Computed values

We ran LDA on Mn<sub>2</sub>Bi [P4/nmm, No. 129] (remark: not the ground state; doubtful: it includes the strain energy of another functional's geometry) and found that its energy of formation is 0.80 eV per atom.
When KRbHgTe [F-43m, No. 216] is calculated with SevenNet-0+D3(BJ) (machine-learned potential), the energy of formation is -0.75 eV per atom.
When CuGeBi [P3m1] is calculated with AM05 (remark: doubtful: it includes the strain energy of another functional's geometry), the energy of formation is 0.17 eV per atom.
We ran HSE06 on MgCdZn<sub>3</sub>SSe<sub>4</sub> [Cm, No. 8] and found that its energy of formation is -0.96 eV per atom.
We ran PET-OMAD-S (machine-learned potential) on BaLaAuTe3 [P21/m] (remark: doubtful: this method may have relaxed the cell to another structure than the given one) and found that its energy of formation is -1.20 eV per atom.
We ran vdW-DF2 on LaAuSi [P6<sub>3</sub>mc, No. 186] (remark: doubtful: it includes the strain energy of another functional's geometry) and found that its energy of formation is -0.64 eV per atom.
We ran HSE06 on MgAgGaSe<sub>2</sub>S [P1, No. 1] and found that its energy of formation is -0.87 eV per atom.
When indium gallium aluminum nitride (InGaAl3N5) [Imm2] is calculated with PBEsol, the energy of formation is -0.95 eV per atom.
When alpha-zirconium monosilicide [Pnma, No. 62] is calculated with r2SCAN+SOC, the energy of formation is -0.99 eV per atom. Measurements on ZrSi (Pnma) find a formation enthalpy of -37 kcal/mol (FeB type, 298 K).
We ran PBEsol on KCs<sub>2</sub>F<sub>3</sub> [I4/mmm, No. 139] and found that its energy of formation is -2.39 eV per atom.
We ran r2SCAN on Hf<sub>2</sub>MoPt [Fm-3m, No. 225] and found that its energy of formation is -0.67 eV per atom.
When MgTaIrZn [F-43m] is calculated with PBEsol, the energy of formation is -0.30 eV per atom.
We ran rev-vdW-DF2 on Ag<sub>2</sub>S<sub>3</sub> [Fdd2, No. 43] (remark: doubtful: it includes the strain energy of another functional's geometry) and found that its energy of formation is -0.07 eV per atom.
When Na<sub>2</sub>In<sub>3</sub>Br<sub>2</sub>Cl<sub>3</sub> [Cm, No. 8] is calculated with PET-MAD-S 1.6 (machine-learned potential), the energy of formation is -1.31 eV per atom.
We ran PBEsol on W<sub>2</sub>Co<sub>6</sub>AlCu<sub>3</sub> [I4mm, No. 107] and found that its energy of formation is 0.04 eV per atom.
When Ga<sub>4</sub>BAs<sub>5</sub> [I-4, No. 82] is calculated with vdW-DF3-opt1, the energy of formation is -0.24 eV per atom.
We ran r2SCAN on MgZn<sub>3</sub>S<sub>2</sub>Se<sub>2</sub> [P3m1, No. 156] and found that its energy of formation is -1.07 eV per atom.
We ran LDA on VTa<sub>3</sub>Nb<sub>2</sub>C<sub>3</sub> [P3m1, No. 156] and found that its energy of formation is -0.57 eV per atom.
When VSnS<sub>2</sub>Te<sub>2</sub> [P3m1, No. 156] is calculated with HSE06+D3(BJ), the energy of formation is -0.55 eV per atom.
When NbMo<sub>3</sub>Ru<sub>4</sub> [P-6m2, No. 187] is calculated with HSE06, the energy of formation is 0.09 eV per atom.
When TiW<sub>3</sub>CN<sub>3</sub> [Pmm2, No. 25] is calculated with r2SCAN+SOC, the energy of formation is -0.71 eV per atom.
We ran rev-vdW-DF2 on Li<sub>4</sub>GaBr<sub>5</sub> [I4/m, No. 87] (remark: doubtful: it includes the strain energy of another functional's geometry) and found that its energy of formation is -1.53 eV per atom.
When Zn2SnPbSb4 [I-4] is calculated with SevenNet-l3i5 (machine-learned potential), the energy of formation is -0.04 eV per atom.
We ran RPA@r2SCAN on TiPtSi [P6<sub>3</sub>mc, No. 186] and found that its energy of formation is -0.89 eV per atom.